{"compound": "gas-phase dissociative ionization e⁻ + Hf(OiPr)3 → Hf(OiPr)2 + OiPr⁺ (rearranged) + 2 e⁻", "method": "PBE0-D3(BJ)//ωB97X-D3(BJ)", "remark": "not checked against measurements", "thermochemical threshold E_th(0 K) [eV]": 10.59}
{"compound": "gas-phase dissociative electron attachment e⁻ + ZnEtPh → ZnEt + Ph⁻", "method": "B2GP-PLYP-D3(BJ)//ωB97X-D3(BJ)", "remark": "not checked against measurements", "thermochemical threshold E_th(0 K) [eV]": 2.45}
{"compound": "gas-phase ion-pair formation e⁻ + VCl3(SMe) → VCl2(SMe)⁺ (rearranged) + Cl⁻ + e⁻", "method": "B2GP-PLYP-D3(BJ)//ωB97X-D3(BJ)", "remark": "not checked against measurements", "thermochemical threshold E_th(0 K) [eV]": 8.33}
{"compound": "Br-atom loss on electron ionization of gaseous TaClBr₄ (products: TaClBr₃⁺ + Br + 2 e⁻)", "method": "ωB97M-V//ωB97X-D3(BJ)", "remark": "not checked against measurements", "thermochemical threshold E_th(0 K) [eV]": 9.76}
{"compound": "gas-phase dissociative ionization e⁻ + Sn(OtBu)2 → Sn(OtBu)⁺ + OtBu + 2 e⁻", "method": "B2GP-PLYP-D3(BJ)//ωB97X-D3(BJ)", "remark": "not checked against measurements", "thermochemical threshold E_th(0 K) [eV]": 9.82}
{"compound": "gas-phase ion-pair formation e⁻ + Rh(EtCp)(CO) → Rh(CO)⁺ + EtCp⁻ + e⁻", "method": "B2GP-PLYP-D3(BJ)//ωB97X-D3(BJ)", "remark": "not checked against measurements; a ground state's spin is unsure", "thermochemical threshold E_th(0 K) [eV]": 9.51}
{"compound": "gas-phase dissociative ionization e⁻ + Hhfac → CF3C(O)CHC(CF2)OH⁺ + F + 2 e⁻", "system": "parent molecule: hexafluoroacetylacetone (enol)", "method": "PBE0-D3(BJ)//ωB97X-D3(BJ)", "thermochemical threshold E_th(0 K) [eV]": 13.23}
{"compound": "gas-phase ion-pair formation e⁻ + SnEt → Sn⁻ + C2H5⁺ + e⁻", "method": "r²SCAN-D4//ωB97X-D3(BJ)", "remark": "not checked against measurements", "thermochemical threshold E_th(0 K) [eV]": 8.80}